{"compound": "SrBiVO5", "space_group": "P-1", "system": "chlorine dopant on an oxygen site (site 3 of 5), 1 in 20", "method": "r2SCAN", "substitution energy [eV]": 2.51}
{"compound": "Zr4Zn2S", "space_group": "C2/m", "method": "LDA", "density of states within about 0.2 eV of the Fermi level [states/eV per atom]": 0.927}
{"compound": "Ag6Cu", "space_group": "I4/mmm", "system": "neutral vacant copper site, 35-atom cell, Cu-rich", "method": "r2SCAN", "formation energy [eV]": 0.42}
{"compound": "ScTa4Fe5", "space_group": "P4/mmm", "system": "(110) surface, 4.3 Å film", "method": "HISS", "net magnetic moment [μB per atom]": 0.57}
{"compound": "Pt2Zn4AlSi", "space_group": "P-6m2", "method": "r2SCAN", "formation energy [eV per atom]": -0.48}
{"compound": "V5S4(101) surface", "space_group": "I4/m", "system": "11.8 Å film", "method": "PBEsol", "surface energy [J/m²]": 1.85}
{"compound": "YInSe3", "space_group": "Cm", "method": "PET-MAD-S 1.6+D3(BJ) (machine-learned potential)", "volume [Å³ per atom]": 28.9}
{"compound": "Ca12Sn2SiGeO4", "space_group": "Pmm2", "method": "PBE0", "theoretical band gap [eV]": 1.06}
{"compound": "PdNiTe", "space_group": "Pnma", "method": "HSE06", "theoretical band gap [eV]": 0.00}
{"compound": "VRh3", "space_group": "Pm-3m", "system": "hafnium dopant on a vanadium site, 1 in 8", "method": "TASK", "density of states within about 0.4 eV of the Fermi level [states/eV per atom]": 0.651}
{"compound": "Mg2Pd3Zn4", "space_group": "C2/m", "system": "(010) surface, 5.9 Å film", "method": "PBEsol", "work function [eV]": 4.27}
{"compound": "HfPdAgAl(110) surface", "space_group": "F-43m", "system": "6.8 Å film", "method": "optB86b-vdW", "work function [eV]": 4.39}
{"compound": "MgCu2SiSe4", "space_group": "Pmn21", "system": "rhenium dopant on a silicon site, 1 in 4", "method": "PBEsol", "substitution energy [eV]": 3.18}
{"compound": "Ir5Co9", "space_group": "P3m1", "system": "gold dopant on an iridium site (site 3 of 5), 20% Au", "method": "PBEsol", "density of states within about 0.4 eV of the Fermi level [states/eV per atom]": 1.169, "spin polarisation near the Fermi level [%]": -16.65, "net spin moment of the cell [μB]": 15.44, "largest spin moment on one atom [μB]": 1.747}
{"compound": "Ba3FeTa2O9", "space_group": "P-3m1", "system": "neutral O vacancy (next to 2 Ta), 30-atom cell", "method": "r2SCAN", "density of states within about 0.4 eV of the Fermi level [states/eV per atom]": 0.128, "spin polarisation near the Fermi level [%]": -55.76, "net spin moment of the cell [μB]": 7.613, "largest spin moment on one atom [μB]": 3.556}
{"compound": "HfZrPtSe6", "space_group": "Cm", "method": "HSE06", "theoretical band gap [eV]": 1.25}